Task: estimate the DFT (PBEsol) result for the neutral point defect Te_Ge (site 5 of 6) in Ge₆SSnTe₆ (Cm) (42-atom cell, chemical potentials of the pure elements).
Answer: formation energy 1.2 eV

Q: What does SOGGA give for a neutral Ti vacancy in orthorhombic TiNiSi (Pnma) (24-atom cell, from the pure elements) (remark: doubtful: it includes the strain energy of another functional's geometry)?
A: The formation energy is 4.1 eV.